DFT-HSE06 predicts that Fe3Ga2Si3 (space group P-1) has a calculated least direct gap of 0.52 eV. Boltzmann equation in the hybrid HSE06 predicts that Bi5V3O15 (space group P1) (temperature: 300) has a mean lattice thermal conductivity at 300 K by the Boltzmann equation in HSE06 of 1.11 W/(m K), a lattice thermal conductivity in its worst direction at 300 K by the Boltzmann equation in HSE06 of 0.74 W/(m K), a ratio of the best direction's lattice thermal conductivity to the worst's at 300 K by the Boltzmann equation in HSE06 of 2.14, a mean width of the phonons, as a share of their frequency, in HSE06 at 300 K of 3.9 % and a share of the lattice thermal conductivity that is tunnelling between modes in HSE06 at 300 K of 33 %. r²SCAN+rVV10 predicts that a (201) slab of PbAs2Te4 (space group C2/m) has a surface energy of 0.3 J/m². DFT-r2SCAN predicts that the (110) surface of Cu6Sn4Si6P12S (space group I-43m) has a work function of 5.0 eV.